DFT results

r2SCAN with semicore states run on amorphous InGaZnO4 of low density (4.75 g/cm³), O atom (bonded to 3 In at 2.04 to 2.13 Å) (the higher in coupling of 2 such), defect-free, quenched sample 4 (remark: such values missed their lab check; a learned potential made the glass) finished: C_Q(¹⁷O) = 5.16 MHz